Ni3PdCd8 [#221] was studied in DFT (PBEsol), where its lowest optical phonon frequency at Γ (imaginary shown as negative) equals 73.32 cm⁻¹.

TaMnIrNi [#47] (on the lattice of VMnIrNi) was studied in r2SCAN-L, where its average DOS within approximately ±0.2 eV of the Fermi level equals 0.715 states/eV per atom, its avg. Fermi velocity vF equals 3.496 10⁵ m/s, its electron spin polarization in an energy window around EF equals -15.03 % and its highest spin moment of any atom equals 2.517 μ_B.

Within r2SCAN+D3(BJ), Pd4S [#114] (-1% uniaxial strain along [110]) is found to have an average DOS within approximately ±0.2 eV of the Fermi level of 0.484 states/eV per atom, an elastic strain energy of 0.621 meV/atom and a σ (uniaxial, tension positive) of -1.354 GPa.

Within vdW-DF-cx, SnSe2 [#166] (at 3 GPa) (remark: without LO-TO splitting) is found to have a highest Γ-point phonon frequency of 246 cm⁻¹.

Within DFT (PBEsol), NaFeO6Br [#149] is found to have a volume of 11.8 A^3/atom.

Nb2CuGe [#123] was studied in DFT-LDA, where its average DOS within approximately ±0.2 eV of the Fermi level equals 0.407 states/eV per atom and its avg. Fermi velocity vF equals 5.410 10⁵ m/s.

Sc2HfAlC [P4/mmm] was studied in hybrid DFT (HSE06), where its average DOS within approximately ±0.4 eV of the Fermi level equals 0.320 states/eV per atom and its maximum zone-centre phonon frequency ω_max of the modelled cell equals 586.9 cm⁻¹.

Y2NiGe [Amm2] was studied in DFT (PBEsol), where its incompressibility equals 84 GPa.

In3GaAs2P2 [#25] was studied in DFT (r2SCAN), where its lowest optical phonon frequency at Γ (imaginary shown as negative) equals 56.14 cm⁻¹, its orientation-averaged phonon thermal conductivity at room temperature equals 23.37 W m⁻¹ K⁻¹ and its average lattice thermal conductivity of the isotopically pure crystal at room temperature equals 23.46 W m⁻¹ K⁻¹.

Within DFT (r2SCAN), Hf2CSb [#194] is found to have a resistivity ρ at 300 K of 23.1 μΩ-cm.

Within PET-OMat-S (machine-learned potential), SrTiN2 [#122] is found to have an incompressibility of 96 GPa.

Within DFT (PBEsol), BaNb2O6 [#12] (-1.6% uniaxial strain along [001]) is found to have an elastic strain energy of 1.629 meV/atom and a σ (uniaxial, tension positive) of -2.153 GPa.